Simulation summary

r2SCAN+rVV10 gives a neutral Sb atom on Si's site in clean Si(001)-2×1, calculated in a cell of four dimers (1.18 nm² cell) (remark: this method missed its lab check) a segregation energy from the ninth to the sixth atomic layer, negative if favourable of -0.23 eV.
rev-vdW-DF2//r2SCAN+rVV10 gives a neutral P atom on Si's site in hydrogen-terminated Si(001)-2×1 surface, in-plane strain +3.0% (positive = tensile) (surface cell area 2.51 nm²) (remark: r2SCAN+rVV10 missed its lab check) a segregation energy from the ninth to the sixth atomic layer, negative if favourable of -0.02 eV and a segregation energy from the ninth atomic layer to the top atomic layer, with that site's H gone to the gas as ½ H2 (negative if favourable) of -0.49 eV.
HSE06-D3(BJ)//r2SCAN+rVV10 predicts that a neutral Sn atom on Si's site in Si(001)-2×1, clean, simulated with four surface dimers per cell (surface cell area 1.18 nm²) (remark: r2SCAN+rVV10 missed its lab check) has a segregation energy from the ninth to the sixth atomic layer, negative if favourable of -0.02 eV.
rev-vdW-DF2//r2SCAN+rVV10 gives a neutral Ge atom on Si's site in clean Si(001)-2×1, calculated in a cell of four dimers (1.18 nm² cell) (remark: r2SCAN+rVV10 missed its lab check) a segregation energy from the ninth atomic layer to the sixth atomic layer (negative if favourable) of 0.00 eV.
r2SCAN+rVV10 gives a neutral In atom on Si's site in hydrogen-terminated Si(001)-2×1 surface, in-plane strain +3.0% (positive = tensile) (surface cell area 2.51 nm²) (remark: this method missed its lab check) a segregation energy from the ninth to the sixth atomic layer, negative if favourable of -0.02 eV and a segregation energy from the ninth atomic layer to the top atomic layer, with that site's H gone to the gas as ½ H2 (negative if favourable) of -0.50 eV.
HSE06-D3(BJ)//r2SCAN+rVV10 gives a neutral Pb atom on Si's site in 2×1-reconstructed silicon (001) surface passivated with hydrogen (2.36 nm² surface cell) (remark: r2SCAN+rVV10 missed its lab check) a segregation energy from the ninth atomic layer to the sixth atomic layer (negative if favourable) of -0.02 eV.
r2SCAN+rVV10 gives a neutral As atom on Si's site in H-covered Si(001)-2×1 (2.36 nm² cell) (remark: this method missed its lab check) a segregation energy from the ninth to the sixth atomic layer, negative if favourable of 0.01 eV and a segregation energy from the ninth atomic layer to the top atomic layer, with that site's H gone to the gas as ½ H2 (negative if favourable) of -0.90 eV.
RPBE//r2SCAN+rVV10 predicts that a neutral Ga atom on Si's site in Si(001)-2x1:Cl (surface cell area 2.36 nm²) (remark: r2SCAN+rVV10 missed its lab check) has a segregation energy from the ninth to the sixth atomic layer, negative if favourable of -0.02 eV and a segregation energy from the ninth atomic layer to the top atomic layer, with that site's Cl gone to the gas as ½ Cl2 (negative if favourable) of 1.04 eV.
RPBE//r2SCAN+rVV10 predicts that a neutral Sn atom on Ge's site in Ge(001)-2x1:H (surface cell area 1.28 nm²) (remark: r2SCAN+rVV10 missed its lab check) has a segregation energy from the ninth to the sixth atomic layer, negative if favourable of -0.01 eV.
HSE06-D3(BJ)//r2SCAN+rVV10 gives a neutral Ga atom on Ge's site in clean Ge(001)-2×1 (1.28 nm² cell) (remark: r2SCAN+rVV10 missed its lab check; may include the trapping of the dopant's carrier) a segregation energy from the ninth to the sixth atomic layer, negative if favourable of -0.02 eV.
RPBE//r2SCAN+rVV10 gives a neutral P atom on Ge's site in clean germanium (001) surface with a 2×1 reconstruction (surface cell area 1.28 nm²) (remark: r2SCAN+rVV10 missed its lab check) a segregation energy from the ninth to the sixth atomic layer, negative if favourable of -0.13 eV.
r2SCAN+rVV10 gives a neutral Bi atom on Si's site in Si(001)-2x1:Cl (surface cell area 2.36 nm²) (remark: this method missed its lab check) a segregation energy from the ninth to the sixth atomic layer, negative if favourable of 0.01 eV and a segregation energy from the ninth atomic layer to the top atomic layer, with that site's Cl gone to the gas as ½ Cl2 (negative if favourable) of -0.10 eV.